Computed values

Crystal  Space group  Case  Theory  Remark  Result  observed
Gd2Ti2O7  Fd-3m  Ta substituting for Ti, 1 in 8  DFT-PBEsol  -  theoretical maximum gap around the Fermi energy 2.837 eV; theoretical energy separation between the highest filled and lowest empty states 0.000 eV  undoped Gd2Ti2O7 (cubic pyrochlore, Fd-3m): band gap = 3.5 eV
Ga₃AlBAs₅  #44  Sn dopant on an Al site, 1/5 substitution  PET-OMat-S (machine-learned potential)  -  substitution energy E_sub 1.22 eV  -
Cs₂NiPo₂  #71  -  r2SCAN+rVV10  -  CBM effective mass 0.65 m0  -
Ca₃Au₂Zn₉  #12  neutral vacant Ca site (next to 2 Au and 14 Zn), cell size N_atoms = 28  DFT (r2SCAN)  -  avg. 1NN radial relaxation around the defect (+ outward, − inward) -0.053 Å; displacement d_max of the most displaced host atom 0.157 Å  -
KLi₂Sb  -  (010)-cut slab, about 14 Å thick, orientation given in the ordered crystal's axes, with sodium in place of the outermost lithium  HISS+SOC  -  ionisation energy 2.23 eV  -
PdAu₃Al(110)  #12  11.4 Å thick  DFT-PBEsol  -  surface formation energy 1.35 J m-2  -
AgHg₂GaSe₂S₂  #42  -  DFT (r2SCAN)  -  mean atomic volume 25.4 Å³ per atom  -
Na₂Li₂SrP₂(112̄0)  #166  11.1 Å thick  HSE12s  doubtful: it includes the strain energy of another functional's geometry  surface formation energy 0.71 J m-2  -
ordered LiIn₀.₅Ga₀.₅Se₂  #82  neutral vacant In site, 40-atom supercell, elemental reference states  hybrid DFT (HSE06)  doubtful: it includes the strain energy of another functional's geometry  formation enthalpy 5.35 eV  -
HfZr₄Ag(110)  #123  8.8 Å thick  r2SCAN+rVV10  -  surface formation energy 1.85 J m-2  -
Cr6GaGe  Pm-3  -  SevenNet-0 (machine-learned potential)  -  mean atomic volume 12.1 Å³ per atom  -
CaScCu2Ge2  P-3m1  (11-20) surface, 4.2 Å film  DFT (LDA)  doubtful: it includes the strain energy of another functional's geometry  surface formation energy 1.44 J m-2  -
KIrF6  R-3m  -  SevenNet-0 (machine-learned potential)  -  bulk modulus B0 17 GPa  -
YNiIn  #157  Hf dopant on an Y site, 1/9 substitution  DFT (r2SCAN)  -  unit cell dimension a 7.431 Å; lattice parameter c 3.706 Å; doped-site bond distance d_avg, averaged over the 11 nearest neighbours 2.991 Å; per-atom volume change ΔV/V0 -1.649 %  -
Pb₅Sn₂Se₇  #12  N dopant on a Se site (site 4 of 4), 1/14 substitution  DFT (r2SCAN)  -  unit cell dimension a 7.396 Å; cell length b 30.67 Å; lattice parameter c 4.236 Å; doped-site bond distance d_avg, averaged over the 6 nearest neighbours 2.740 Å; per-atom volume change ΔV/V0 -2.598 %  -
RbMgSbBr₆(112̄0)  #149  10.6 Å thick  DFT-PBEsol  -  ionisation energy 6.54 eV  -
ordered GaAlTe₂.₅Se₀.₅  #1  -  hybrid DFT (HSE06)  -  theoretical electronic band gap 1.47 eV  -
Sr₅Bi₂O₂  #123  F dopant on an O site, 1/8 substitution  r2SCAN+D3(BJ)  -  substitution energy E_sub -0.01 eV  -
La₂Au₃AgAl₄  #115  neutral vacant La site, cell size N_atoms = 30  r2SCAN+SOC  -  near-Fermi-level density of states (DOS, window half-width ≈ 0.4 eV) 0.493 states/eV per atom  -
ordered Ga₀.₆₂₅Al₀.₃₇₅P  #6  neutral vacant Al site (site 1 of 3), cell size N_atoms = 32  hybrid DFT (HSE06)  -  theoretical maximum gap around the Fermi energy 1.197 eV  -
ordered Ga₀.₆Al₀.₄P₀.₈Sb₀.₂(010)  #44  4.0 Å thick  DFT (r2SCAN)  -  mean nearest-neighbour (NN) spacing 2.317 Å; geometric slab thickness excluding atomic radii 4.571 Å; min. internuclear distance 2.267 Å  -
KTbS2  R-3m  (11-20) surface, 4.0 Å film  DFT-PBEsol  -  ionisation energy 3.86 eV  -
Hf4ZrSe10  C2/m  sheet, 2 layers  vdW-DF3-opt1  -  ionisation energy 5.71 eV  -
MgCo₂O₃  #71  -  DFT-PBEsol  not the ground state  mean atomic volume 9.2 Å³ per atom  -
MoBr4  C2/m  Cl substituting for Br (site 1 of 3), 1 in 24  r2SCAN+rVV10  -  total magnetization of the cell 6 μB; largest local spin magnetic moment μ_spin 0.866 μB  -
La₂Pd₂Pb  #127  Sn dopant on a Pb site, 1/6 substitution  GAM  -  near-Fermi-level density of states (DOS, window half-width ≈ 0.4 eV) 0.749 states/eV per atom  -
RhAl₈(100)  #139  8.4 Å thick  DFT-PBEsol  -  vacuum work function 4.00 eV  -
Mn₂Rh₃Ge  #164  neutral antisite Mn on the Rh sublattice (next to 2 Ge and 6 Mn), 36-atom supercell, elemental reference states  MACE-MPA-0 (machine-learned potential)  -  formation enthalpy 1.21 eV  -
MnFe₂Ga(110)  #225  6.0 Å thick  PBEsol+DMFT  not the ground state  maximum dynamically screened moment of a d shell in the paramagnetic state 2.649 μB; largest instantaneous d-shell moment m_inst 3.078 μB  -
CsKPdH₄  #119  -  DFT (r2SCAN)  doubtful  reciprocal of the direction-averaged inverse hole effective mass 8.147 m0  -
ZrPdAg  P63/mmc  (11-20) surface, 9.4 Å film  r2SCAN+SOC  doubtful: it includes the strain energy of another functional's geometry  surface formation energy 1.48 J m-2  -
Nb₄Cr₄Sn  #44  -  DFT-PBEsol  -  near-Fermi-level density of states (DOS, window half-width ≈ 0.4 eV) 0.896 states/eV per atom; Nb₈Sn–Cr₈Sn mixing energy (I4/mmm endmembers as reference) 59.21 meV per atom  -